formula	space group	case	functional	result
Ti3CSb	Imma, no. 74	(101) face	r2SCAN	H2 adsorption energy ΔE_ads in the molecular state from r2SCAN -0.45 eV
Y2Rh2Si	Immm, no. 71	-	r2SCAN	V/N 19.5 Å³ per atom
CaCo2Ge2	I4/mmm, no. 139	(105) face	r2SCAN	E_vac − EF 3.63 eV
FeGa2O4	Imma, no. 74	-	a search for hops corrected in HSE06 (with a learned potential, which alone relaxed some or all structures)	HSE06-calculated migration energy Em of Cu_i along the easiest route 0.475 eV
HfZr3N	Pmn21, no. 31	(010) face	RPA, on RPBE's structures	CO adsorption energy E_ads calculated within the random-phase approximation (RPA) -2.89 eV
Ca5MnO6	C2/m	-	HSE06	net spin moment 0.00 μ_B/atom
Y31NbAg32	Im-3m, no. 229	nonmagnetic calculation	r2SCAN	ρ 6.92 g/cc; cohesion energy 3.82 eV per atom; DOS at the Fermi level 0.593 per eV per atom
1T-Nb2CS2	-	(0001) face	vdW-DF-cx	E_vac − EF 5.70 eV